Computed values

ScTiAg (space group #129) / r²SCAN / bulk resistivity × MFP, c direction: 23.61 10⁻¹⁶ Ω m²
Sr₂AuAl (space group #160), at the lattice parameters of Sr₂PdAl / PBEsol / bulk resistivity × MFP, c direction: 20.98 10⁻¹⁶ Ω m²
La₂Ag₂SiZn (space group #156) / r²SCAN / bulk resistivity × MFP, c direction: 14.41 10⁻¹⁶ Ω m²
CaZn2GaAl (space group I-4m2) / PBEsol / bulk resistivity × MFP, c direction: 12.79 10⁻¹⁶ Ω m²